DFT results

| crystal | symmetry | case | method | remark | result |
|---|---|---|---|---|---|
| CH3CCH* -> CH3CC* + H* on IrSi(011) with Si termination, in the b < a < c setting | - | - | harmonic transition-state theory on rev-vdW-DF2 | this method missed its lab check on barriers | log10 of the forward rate constant in s⁻¹ (200 °C) 1.5; log10 of the forward rate constant in s⁻¹ (300 °C) 3.6; log10 of the forward rate constant in s⁻¹ (400 °C) 5.0; log10 of the backward rate constant in s⁻¹ (300 °C, per site at unit coverages) 6.6; log10 of the reaction probability per collision from the gas (300 °C) 0.0 |
| first transition state (TS1) in the aqueous reaction of F⁻ with Si(OSiH3)(OH)2-OH (SiO2 model cluster, Si-O scission) | - | 3 further explicit waters, etchant at 1 mol/L, associative path; at this point: Si-F forms | ωB97M-V/SMD//B3LYP-D4 | - | Si-O Wiberg bond order (bond to the leaving group) 0.72; intrinsic atomic orbital charge on the central Si 1.91 e; intrinsic atomic orbital charge on the leaving O -0.90 e; Si-F Wiberg bond order (forming bond) 0.21 |
| layered hexagonal (held flat) GaN with Ti on 18.8% of the cation sites and compensating vacancies on 6.25% of the cation sites | - | stress-free, one quasi-random Ga36Ti9N48 cell | r²SCAN | not checked against measurements | energy relative to the wurtzite phase 284.2 meV per formula unit |
| Pt2Si | I4/mmm | Si on Pt's site paired with one Pt vacancy | r²SCAN + transition-state theory with r²SCAN vibrations | this method missed its lab check on diffusion in compounds; a lower path may exist | log10 of the defect's own diffusion coefficient in cm²/s at 300 °C (along c) -12.4 |
| gaseous Si(CH3)(OCH3)3 | - | - | ωB97X-D3(BJ) | - | dipole moment 1.27 D |
| calcium difluoride (CaF2) | Fm-3m | Ta dopant on a Ca site (TaCa) | DD-RSH-CAM | this charge state isn't settled | distance from the Ta atom to its nearest neighbour, F (charge -5) 2.25 Å; displacement of the Ta atom from the lattice site (charge -5) 0.37 Å |
| phosphosilicate glass with one P to eight Si (modelled as Si32P4O74) | - | one triplet O2 molecule, at one cell's bottleneck, in a ring of 9 Si, 1 P and 10 O atoms, centred 1.44 Å from the nearest atom of the undisturbed glass, closest contact O to O 2.55 Å | r²SCAN on r²SCAN+rVV10 geometries | not checked against measurements; the glass is a bond-switching model; the search can miss sites where the gas takes an electron or reacts | barrier to permeation (highest point of the easiest path through the glass, relative to the free gas) 0.98 eV; barrier to diffusion (highest point of the easiest path through the glass, relative to the lowest site) 1.12 eV |
| [Ta(C4H2O4)(OH)3(H2O)]⁰(aq) | - | octahedral, singlet, ligand bound by 2 carboxyl O; ligand, in any protonation state: maleate | ωB97M-V/SMD//B3LYP-D4 with no outer waters | - | HOMO energy -10.323 eV; LUMO energy (may be a diffuse state) 0.000 eV; continuum solvation energy -169.4 kJ/mol; dipole moment 12.59 D |
| Hf3P2 | Pnma | - | rev-vdW-DF2 | not checked against measurements | formation energy (from solid Hf and black phosphorus) -1.18 eV/atom |
| low-density a-InGaZnO4 model with ρ = 4.75 g·cm⁻³ | - | O atom (bonded to 2 In and 1 Ga at 1.89 to 2.15 Å), defect-free, melt-quenched sample 6 | r²SCAN | such values missed their lab check; a learned potential made the glass | quadrupole coupling C_Q of ¹⁷O 5.33 MHz; field-gradient asymmetry η 0.61 |
| β-ZrF4(100) decorated with a single ZrF4 unit | - | reaction Zr(PMe3)* + PMe3(g) → Zr(PMe3)2* at the added Zr atom (originally bonded to 6 F), in-plane supercell area: 1.54 nm2 | r²SCAN+rVV10 | not checked against measurements; a state may be metastable | reaction energy of the ligand's uptake -1.16 eV |
| amorphous ternary oxide containing indium and gallium in a mole ratio of 1 to 5 | - | O atom (bonded to 3 Ga; 3.16 Å from the defect) at interstitial H (charge +1; as a hydroxyl; nearest metals Ga at 2.3 Å, Ga at 2.4 Å, Ga at 2.5 Å, Ga at 2.8 Å and Ga at 3.4 Å) | HSE06 on r²SCAN geometries | such values missed their lab check; a learned potential made the glass; includes a lasting rearrangement of the glass | quadrupole coupling C_Q of ¹⁷O 6.02 MHz |
| amorphous Al2O3 surface bearing 7.2 OH groups per nm² | - | reaction O-H* + Mo(MeCp)(CO)2(NO) → O-Mo(CO)2(NO)* + MeCpH (Mo(MeCp)(CO)2(NO) = dicarbonyl(methylcyclopentadienyl)(nitrosyl)molybdenum) at a full inhibitor layer of acetylacetone (enol) (bound by Hacac + OH* → C5H7O2* + H2O; 3.6 per nm²), less one molecule per cell,, lateral cell area 1.11 nm², under 10 Pa of gas | transition-state theory on optB88-vdW//r²SCAN+rVV10 | not checked against measurements; one patch of a glass that a learned potential made; the slab has a lower form; with estimated vibrations | Arrhenius activation energy of the reaction from the adsorbed state (250 °C) 1.71 eV; log10 of the rate constant of the reaction from the adsorbed state in s⁻¹ (250 °C) -4.7; log10 of the reverse rate constant in s⁻¹ (250 °C) 7.4; log10 of the reaction probability per collision (250 °C) -15.4 |
| Mo(110), with half a layer of O in threefold hollows (2×1) | - | C atom (bonded to 3 H and C) of intact adsorbed BuOH, coverage 0.89 per nm² | RPBE ΔSCF on r²SCAN+rVV10 geometries | its lab check passed, but had no case like this; the hole is probably overscreened in this small cell | core-level C 1s binding energy (from the Fermi level, calibrated to one measured line) 285.22 eV |
| rock salt AlN with Zn on 18.8% of the cation sites and compensating vacancies on 6.25% of the N sites | - | stress-free, one quasi-random Al39Zn9N45 cell | LDA | not checked against measurements | lattice constant a 4.071 Å |
| bare (0001) face of ruthenium | - | reaction CF3COOH → O2CCF3* + H*, 1.01 nm² periodic slab model | optB88-vdW//r²SCAN+rVV10 | not checked against measurements | reaction energy (from the separated reactants to the adsorbed products, with the surface annealed) -1.97 eV |